{"compound": "ordered Ge0.5Si0.5S2", "space_group": "I-4", "method": "an optimally tuned hybrid (PBE-based)", "tuned fraction of short-range exact exchange [%]": 30.3, "second central moment of the Wannier function used in the tuning procedure [Å²]": 1.92}
{"compound": "MgAl2GeN4", "space_group": "Pmn21", "method": "an optimally tuned hybrid (PBE-based)", "tuned fraction of short-range exact exchange [%]": 27.0, "second central moment of the Wannier function used in the tuning procedure [Å²]": 1.54}